Computed values

Q: What does PBE give for HfZr5N6O3 [#8] (remark: doubtful: it includes the strain energy of another functional's geometry)?
A: The mixing energy relative to Hf2N2O and Zr2N2O in the Cm structure is 2.442 meV per atom.